Computed values

r²SCAN run on non-crystalline Ga-Zn oxide of metal composition Ga:Zn = 1:5, Zn atom (bonded to 3 O; 2.91 Å from the defect) at interstitial H (charge +1; as a hydroxyl; nearest metals Zn at 2.4 Å, Zn at 2.5 Å, Zn at 2.6 Å, Zn at 2.6 Å and Ga at 2.8 Å) (remark: not checked against measurements; a learned potential made the glass; without the cell's charged background, about 0.2 eV higher per unit of positive charge; with the core hole its sign may differ) finished: initial-state ΔBE(Zn 1s) vs. the Zn mean in the defect-free film = 0.94 eV, Zn 1s binding energy shift in the initial-state approximation, relative to the same atom without the defect = 0.14 eV
r²SCAN run on a-InGaZnO (In:Ga:Zn = 1:3:6), Zn atom (with a share of the trapped electrons; neighbours O at 2.02, 2.03 and 2.05 Å; nearest metal Zn at 2.43 Å; 2.4 Å from the defect) at an O vacancy (charge 0; the missing O was bonded to 1 Ga and 3 Zn; nearest metals Zn at 1.5 Å, Ga at 2.2 Å, Zn at 2.4 Å, Zn at 2.6 Å and Ga at 3.1 Å) (remark: not checked against measurements; a learned potential made the glass; it may ionize in a larger cell; with the core hole its sign may differ) finished: initial-state ΔBE(Zn 1s) vs. the Zn mean in the defect-free film = 0.67 eV, Zn 1s binding energy shift in the initial-state approximation, relative to the same atom without the defect = -0.03 eV
r²SCAN run on amorphous In-Ga-Zn oxide (In:Ga:Zn = 1:1:4), Zn atom (bonded to 4 O; 3.89 Å from the defect) at an O vacancy (charge 0; the missing O was bonded to 2 Ga and 2 Zn; nearest metals Ga at 1.5 Å, Ga at 1.6 Å, Zn at 2.5 Å, Zn at 2.8 Å and Zn at 3.3 Å) (remark: not checked against measurements; a learned potential made the glass; includes a lasting rearrangement of the glass; with the core hole its sign may differ) finished: initial-state ΔBE(Zn 1s) vs. the Zn mean in the defect-free film = -0.11 eV, Zn 1s binding energy shift in the initial-state approximation, relative to the same atom without the defect = -0.16 eV
r²SCAN run on a-InGaZnO (In:Ga:Zn = 2:1:3), Zn atom (with a share of the trapped electrons; neighbours O at 1.92, 2.02 and 2.05 Å; nearest metal In at 2.55 Å; 6.4 Å from the defect) at an O vacancy holding one H (charge -1; as H on metal; the missing O was bonded to 3 In and 1 Zn; nearest metals In at 2.0 Å, Zn at 2.4 Å, In at 2.4 Å, In at 2.5 Å and Zn at 2.9 Å) (remark: not checked against measurements; a learned potential made the glass; metals trap two of the electrons, and in HSE06 such forms are almost never as stable as charge +1; includes a lasting rearrangement of the glass; without the cell's charged background, about 0.2 eV higher per unit of positive charge; with the core hole its sign may differ) finished: initial-state ΔBE(Zn 1s) vs. the Zn mean in the defect-free film = 0.93 eV, Zn 1s binding energy shift in the initial-state approximation, relative to the same atom without the defect = 0.61 eV
r²SCAN run on non-crystalline Ga-Zn oxide of metal composition Ga:Zn = 1:1, Zn atom (bonded to 4 O; 3.36 Å from the defect) at an O vacancy (charge +2; the missing O was bonded to 3 Ga; nearest metals Ga at 1.8 Å, Ga at 1.8 Å, Ga at 2.3 Å, Zn at 3.3 Å and Zn at 3.4 Å) (remark: not checked against measurements; a learned potential made the glass; includes a lasting rearrangement of the glass; without the cell's charged background, about 0.2 eV higher per unit of positive charge; with the core hole its sign may differ) finished: initial-state ΔBE(Zn 1s) vs. the Zn mean in the defect-free film = 0.21 eV, Zn 1s binding energy shift in the initial-state approximation, relative to the same atom without the defect = -0.09 eV
r²SCAN run on a-InGaZnO (In:Ga:Zn = 1:1:2), Zn atom (bonded to 5 O; 3.05 Å from the defect) at interstitial H (charge -1; as a hydroxyl; nearest metals Zn at 2.4 Å, In at 2.6 Å, In at 2.7 Å, Ga at 2.9 Å and Zn at 2.9 Å) (remark: not checked against measurements; a learned potential made the glass; it may ionize in a larger cell; metals trap two of the electrons, and in HSE06 such forms are almost never as stable as charge +1; includes a lasting rearrangement of the glass; without the cell's charged background, about 0.2 eV higher per unit of positive charge; with the core hole its sign may differ) finished: initial-state ΔBE(Zn 1s) vs. the Zn mean in the defect-free film = 0.27 eV, Zn 1s binding energy shift in the initial-state approximation, relative to the same atom without the defect = 0.13 eV
r²SCAN run on non-crystalline In-Zn oxide of metal composition In:Zn = 1:3, Zn atom (bonded to 4 O; 2.44 Å from the defect) (the lower in shift of 2 such) at an O vacancy holding two H (charge +2; as one H on metal and a hydroxyl; the missing O was bonded to 3 In and 1 Zn; nearest metals Zn at 1.7 Å, In at 2.0 Å, In at 2.6 Å, In at 3.0 Å and In at 3.6 Å) (remark: not checked against measurements; a learned potential made the glass; without the cell's charged background, about 0.2 eV higher per unit of positive charge; with the core hole its sign may differ) finished: initial-state ΔBE(Zn 1s) vs. the Zn mean in the defect-free film = 0.26 eV, Zn 1s binding energy shift in the initial-state approximation, relative to the same atom without the defect = 0.39 eV
r²SCAN run on a-InGaZnO (In:Ga:Zn = 1:2:1), Zn atom (bonded to 4 O; 4.00 Å from the defect) at an O vacancy holding one H (charge -1; as H on metal; the missing O was bonded to 2 In and 1 Ga; nearest metals Zn at 1.6 Å, Ga at 1.7 Å, In at 2.3 Å, In at 2.5 Å and In at 3.7 Å) (remark: not checked against measurements; a learned potential made the glass; metals trap two of the electrons, and in HSE06 such forms are almost never as stable as charge +1; without the cell's charged background, about 0.2 eV higher per unit of positive charge; with the core hole its sign may differ) finished: initial-state ΔBE(Zn 1s) vs. the Zn mean in the defect-free film = -0.03 eV, Zn 1s binding energy shift in the initial-state approximation, relative to the same atom without the defect = -0.26 eV